First-principles data

| Compound | Symmetry | Case | Method | Remark | Result |
|---|---|---|---|---|---|
| HgBe3Te4 | P-4m2 | interstitial H | r²SCAN+rVV10, against HSE06's band edges | - | deepest defect energy level (above the VBM or below the CBM, whichever is closer) 0.51 eV; donor transition level below the conduction band minimum 1.09 eV; acceptor ionization energy ΔEA from the valence band edge 0.51 eV; formation energy of H_i⁺ at the VBM 1.33 eV |
| Ga5Al(BO3)6 | P-3 | (10-14) surface | r2SCAN | - | ionisation energy 7.8 eV |
| ordered In0.25Al0.75P | Pmn21 | (010)-oriented surface | r2SCAN | - | ionisation energy 5.8 eV |
| Mg6VO8 | Fm-3m | - | r²SCAN+U | the magnetic order is undecided | largest site-resolved magnetic moment 0.80 μ_B; saturation magnetization 0.08 T; energy of the lowest non-ferromagnetic order relative to the ferromagnetic state 0.0 meV per magnetic atom |
| LiTa3Os4 | R-3m | - | r2SCAN | - | incompressibility 269 GPa |
| C49 HfSi2 | - | - | r2SCAN | - | formation enthalpy -0.6 eV per atom |
| Li2BaTiSe4 | I-42m | (110)-oriented surface | r²SCAN+rVV10 | - | specific surface energy 0.5 J/m² |
| MgHfO3 | R3c | - | r²SCAN+U | - | formation enthalpy -3.5 eV per atom |
| Cd3(SH)S2Cl | Pm | - | HSE06 | - | calculated minimum direct band gap 2.74 eV; calculated Eg^SOC 2.72 eV |
| TaIrSn | P42/mmc | - | DD-r²SCANH with spin-orbit coupling | - | Eg^dir − Eg (DD-r2SCANH) 0.21 eV |
| hafnon (HfSiO4) | - | (110)-oriented surface | r²SCAN+rVV10 | - | specific surface energy 1.7 J/m² |
| Pd2Cu8AgAu13 | P4mm | (001)-oriented surface, slab: large | RPBE | - | RPBE-calculated oxygen adsorption energy ΔE_O* 2.66 eV; OOH adsorption energy using the revised PBE functional of Hammer, Hansen and Nørskov 4.30 eV; ΔE(*O) − ΔE(*OOH) (GGA-RPBE) -1.64 eV |
| CdInAlGeP4 | I-4 | Si_{Al} | the study of a defect (r²SCAN, against HSE06's band edges, with one trapped carrier's self-interaction removed) | - | E_f(defect) at EF = (EV + EC)/2 for the most favorable chemical potentials 0.35 eV |
| CdSi12O24 | Cm | - | the study of doping limits (r²SCAN, against HSE06's band edges) | - | lowest Fermi level attainable by p-type doping, referenced to the VBM -0.17 eV |
| V3Ni | Pm-3n | - | r2SCAN | - | magnetic moment 0.0 μ_B/atom |
| NiCu5Ge2 | P4/mmm | (110)-oriented surface, spin polarization neglected | r2SCAN | - | specific surface energy 1.3 J/m² |
| Ba2As2O7 | C2/c | - | QSGW with the vertex | - | vertex-corrected QSGW band gap 7.87 eV; vertex-corrected QSGW direct band gap 8.03 eV |
| Cu2MgHfO4 | Pnnm | - | HSE06 | - | calculated electronic band gap 3.6 eV |
| In3SbSe3 | Pm | - | HSE06 | - | calculated electronic band gap 1.4 eV |
| BaLa24As23 | I4/mmm | - | r²SCAN+rVV10 | - | formation enthalpy -1.5 eV per atom |
| K3H(CO3) | R-3c | - | r²SCAN+rVV10 | - | energy gain upon hole self-trapping 0.36 eV; self-trapped hole level depth 1.09 eV |
| CsAsSeS5 | Pmn21 | - | Slack's formula on r²SCAN+rVV10's elastic constants | - | Slack-model lattice thermal conductivity κL at 300 K 0.1 W m⁻¹ K⁻¹ |
| Ba8Ti3Ta4O24 | P-3m1 | - | r2SCAN | - | density ρ 7.28 g/cm³; decomposition energy ΔEd (compound minus competing phases) 8 meV atom⁻¹; E_coh per atom 6.69 eV per atom |
| TiCu2As2 | P-3m1 | (01-11) surface, slab: large | RPBE | - | RPBE-calculated hydrogen adsorption energy ΔE_H* 0.59 eV; CO adsorption energy using the revised PBE functional of Hammer, Hansen and Nørskov -0.62 eV; ΔE(*H) − ΔE(*CO) (GGA-RPBE) 1.20 eV |